First-principles data

Task: estimate the BEEF-vdW result for Zr4PdAu in P4/mmm.
Answer: bulk modulus 118 GPa

Q: What does HSE give for Pt2AgAu in P2/m (+2% biaxial strain in the (001) plane, other dimensions held)?
A: The calculated band gap is 0.00 eV.

Task: estimate the HSE06+D3(BJ) result for ZrTiSe2S4 in Pm.
Answer: calculated band gap 0.95 eV

Task: estimate the GGA-PBEsol result for ZrTi5W2Zn4 in I4/mmm.
Answer: lowest optical phonon at the zone centre (negative if imaginary) 82.16 cm⁻¹